DFT results

Task: estimate the PBE result for the (110) surface of L10 PtNi (5.7 Å film).
Answer: work function Φ 5.1 eV

Task: estimate the PBEsol result for the (010) surface of lithium silver chloride Li2AgCl3 in Immm (5.2 Å film).
Answer: conduction band minimum below the vacuum level 2.9 eV

Task: estimate the HSE06@PBE result for the indium aluminum phosphide In5AlP6 in Pm.
Answer: calculated bandgap 1.4 eV

Q: What does AM05 give for NbN in Fm-3m?
A: The electronic density of states near the Fermi level (within about 0.4 eV) is 0.460 states/eV per atom.

Task: estimate the PBE0@PBE result for the (010) surface of Ge5 Si1 in Imm2 (6.1 Å film, hydrogen-capped).
Answer: VBM depth below vacuum 5.3 eV

Task: estimate the LDA result for the (010) surface of alpha-titanium(II) oxide (6.1 Å film).
Answer: mean nearest-neighbour distance 1.980 Å, height difference between the highest and lowest nuclei in the film 4.570 Å and shortest interatomic contact 1.933 Å

Q: What does vdW-DF2 give for the (001) surface of magnesium silver copper arsenide Mg2AgCuAs2 in P-4m2 (19.9 Å film)?
A: The work function Φ is 3.4 eV.

Q: What does PBEsol give for Al1 H1 N2 V1 in P-6m2 (under +2% of biaxial strain in the (0001) plane (on the ordered crystal's own axes))?
A: The electronic density of states near the Fermi level (within about 0.4 eV) is 0.276 states/eV per atom, the spin polarization P close to the Fermi level is -11.59 % and the largest atomic spin magnetic moment is 0.732 μ_B.